When acetylacetone (enol) adsorbed on bare α-quartz SiO2(0001), closed by siloxane bridges (coverage 0.70 per nm², intact) is calculated with r²SCAN+rVV10, the slab deformation energy is 0.01 eV, the deformation energy of the adsorbate is 0.00 eV, the interaction energy between the deformed adsorbate and the deformed surface is -0.50 eV and the nonlocal dispersion component of E$_{ads}$ is -0.33 eV.

When an O atom (neighbours In at 2.05 Å (which has 5 O), In at 2.06 Å (4 O), In at 2.17 Å (5 O); 3.0 Å from the defect) at an O vacancy (charge +2; the missing O was bonded to 2 In, 1 Ga and 1 Zn; nearest metals In at 2.4 Å, In at 2.5 Å, Zn at 2.5 Å, Ga at 2.9 Å and Ga at 3.4 Å) in a-InGaZnO$_{4}$ (cooling rate 3 K/ps) (1 eV broadening, energy scale calibrated to ZnO's measured peak) is calculated with LAK with a full core hole on r²SCAN geometries (remark: not checked against measurements; a learned potential made the glass), the absolute height of the 1st of 2 peaks in the oxygen K-edge absorption spectrum is 1.01 Mb and the σ$_{peak}$ (O K-edge, 2nd of 2 peaks) is 0.78 Mb.